DFT results

Within PBEsol ΔSCF on r²SCAN+rVV10 geometries, a surface S atom (bonded to 2 H; donating an H bond to S; 1.9 Å above the adsorbate-free surface's top heavy atom) beside reacted HCl (split into Cl (on Zn) and H (on S)) on zinc-blende ZnS(110), with one H2S for each top Zn, a third of them split into SH and H (coverage 0.82 per nm²) (remark: its lab check passed, but had no case like this; the surface is metastable, as it has a lower form; other products may be lower) is found to have a S 2p3/2 core-level binding energy (CLBE, from the surface's pre-adsorption vacuum level, aligned to one measured peak) of 167.91 eV and a S 2p3/2 binding energy shift relative to the substrate peak of 1.43 eV.
Within PBEsol ΔSCF on r²SCAN+rVV10 geometries, an S atom (in FeHS; bonded to H and Fe; accepting an H bond from O) of the adsorbed product of the step O-Fe(C5H5)* + H2S → O-Fe(SH)* + CpH (earlier: FeCp2 binds at O-H and loses Cp as CpH) on α-cristobalite SiO2(101) with 4.9 single silanols per nm² (coverage 0.61 per nm²) (remark: its lab check passed, but had no case like this; the product may have lower forms; less sure, as electrons probably drifted into a level that the hole pulls down) is found to have a S 2p3/2 core-level binding energy (CLBE, from the surface's pre-adsorption vacuum level, aligned to one measured peak) of 168.18 eV.
Within RPBE ΔSCF on r²SCAN+rVV10 geometries, an S atom (bonded to 2 Si and 2 Ti of the surface) of adsorbed atomic S on bare, unpassivated (001) surface of the C54 polymorph of TiSi2 (areal coverage of 0.64 per square nanometer) (remark: its lab check passed, but had no case like this; the thin slab distorts; the surface is metastable, as it has a lower form) is found to have a S 2p3/2 core-level binding energy relative to EF (calibrated against one experimental peak) of 162.46 eV.
An added S atom (bonded to 1 Si at 1.99 Å; 1.6 Å into the amorphous SiO2 from the Si0.75Ge0.25/SiO2 interface at the channel's lower face) at a Si dangling bond (backed by two Ge and one O) with added S (charge 0; spin moment 1 μB; 0.8 Å into the amorphous SiO2 from the Si0.75Ge0.25/SiO2 interface at the channel's lower face) in a stack of HfO2/SiO2/Si0.75Ge0.25(001) (channel strained to Si) was studied in HSE06 ΔSCF (remark: atoms' shifts narrowly missed their lab check; one small model of the interface; the alloy is an ordered stand-in; the mean of any spin-split line; includes a move of the unpaired electrons, which photoemission may not show), where its S 2p3/2 line position on the binding-energy scale (Si0.75Ge0.25 VBM at zero, calibrated to one measured line) equals 159.49 eV.
An added S atom (bonded to 3 O at 1.47 to 1.59 Å; 0.9 Å into the amorphous Al2O3 from the interface) at an O vacancy with added S (charge +6; 0.9 Å into the amorphous Al2O3 from the interface) in a stack of amorphous InGaZn4O7 capped with amorphous Al2O3 was studied in HSE06 ΔSCF (remark: atoms' shifts narrowly missed their lab check; one small model of the interface; includes a wider rearrangement of the stack; an unsure alignment; atoms move off their sites; the passivant doesn't stay bonded at the defect), where its core-level S 2p3/2 binding energy (on a scale that puts the mean O 1s line of the amorphous Al2O3 at 531 eV, calibrated to one measured line of each element) equals 169.40 eV.